GGA-PBEsol run on Ni₂HfGe₂ (space group No. 139) finished: incompressibility = 169 GPa
MACE-MPA-0 (machine-learned potential) run on ZrTiNi2Ge4 (space group P4mm) finished: GH = 66.96 GPa, E_VRH = 168.9 GPa, second-order elastic constant C11 = 202.2 GPa, second-order elastic constant C12 = 89.42 GPa, second-order elastic constant C13 = 90.93 GPa, second-order elastic constant C33 = 136.0 GPa
GGA-PBEsol run on CaYPd₂ (space group No. 123) finished: incompressibility = 70 GPa
mBEEF run on BaSrPdMg (space group No. 160) finished: theoretical Eg = 0.00 eV